Computed values

Se7Sr3V2 (space group No. 139), at 1.5 GPa
functional: DFT-PBEsol
calculated E_g: 0.0 eV

CdLa2O6Pt (space group No. 148), +2.4% uniaxial strain along [1-100]
functional: TM
calculated E_g: 2.0 eV

Ca2LaNbO6 (space group C2/m), on the lattice of Sr2LaNbO6
functional: evGW@r2SCAN
calculated E_g: 5.3 eV

Br22C10 (space group No. 2)
functional: rVV10
remark: doubtful: the cells may differ in a second way, such as a distortion that only some of them made, so their differences needn't come from the stated change
calculated E_g: 0.0 eV

AlAs6In5 (space group No. 157)
functional: DFT-HSE06
calculated E_g: 0.8 eV

gadolinium dicarbide (space group No. 12)
functional: r2SCAN+SOC
calculated E_g: 0.0 eV

Ge5S2Se4Te4 (space group No. 156)
functional: HSE06+D3(BJ)
calculated E_g: 0.0 eV

CoCu4S7Sn2 (space group No. 5)
functional: WC
remark: not the ground state
calculated E_g: 0.1 eV

InAl5P6 (space group C222)
functional: HSE06@PBE
calculated E_g: 2.3 eV

As2AuK5 (space group No. 166)
functional: GW (G0W0 from HSE06)
calculated E_g: 1.9 eV

GaIn3P3Sb (space group No. 8)
functional: TM
calculated E_g: 0.0 eV

CoGeNi (space group No. 194)
functional: DFT-PBEsol
calculated E_g: 0.0 eV